Calculations on molybdenum as a solute on the (111) face of Rh in #225 (Mo dopant occupying a surface Rh lattice site at the step foot, one dopant per 8.0 Å step length, non-reconstructed (332) vicinal slab, 12.3 Å terraces, close-packed B-step with a triangular microfacet) with DFT-PBEsol yield a magnetic moment of Mo of 0.0 μB.